First-principles data

| Compound | Space group | System | Functional | Remark | Quadrupole coupling eQVzz/h of ¹⁷O [MHz] | Net spin on the atom (in its Voronoi cell) [electrons] |
|---|---|---|---|---|---|---|
| o-HfO2 | Pca2_1, #29 | substitutional zirconium impurity at the hafnium site (Zr_Hf), charge -1, spin 1/2, about C1 symmetry, nucleus: O with 3 Hf at 2.12 to 2.24 Å and 1 Zr at 2.22 Å, 2.22 Å from the atom with the most spin | r2SCAN on HSE06 geometries | the electron may be partly the host's own | 1.21 | 0.067 |